DFT results

Task: estimate the optB88-vdW result for Al2N4ScY (P2/m) (remark: doubtful: it includes the strain energy of another functional's geometry).
Answer: formation energy -1.81 eV per atom

Task: estimate the MS2 result for CuGaMg2S4 (I-42m).
Answer: formation energy -1.06 eV per atom

Q: What does LAK give for β-Nb2C (P-31m)?
A: The density of states within about 0.4 eV of the Fermi level is 0.415 states/eV per atom.

Q: What does r²SCAN+rVV10+SOC give for Li2NaRh3Sn3Zr3 (Imm2)?
A: The volume is 17.0 Å³ per atom.

Q: What does LDA give for Cd2InN (P6_3/mmc)?
A: The computed band gap is 0.00 eV.

Q: What does MS2 give for CsF6LiTi (P312)?
A: The computed band gap is 5.53 eV.

Task: estimate the rev-vdW-DF2 result for AlGaO6Zn3 (R3m).
Answer: computed band gap 1.31 eV

Q: What does r2SCAN give for Rb2ZnCl4 (I4/mmm) (on the lattice of Rb2CdCl4)?
A: The lowest optical phonon at the zone centre (negative if imaginary) is -77.74 cm⁻¹, the mean electronic relative permittivity is 2.578, the long-wavelength refractive index (mean over directions) is 1.606 and the birefringence (extraordinary less ordinary index) is -0.052.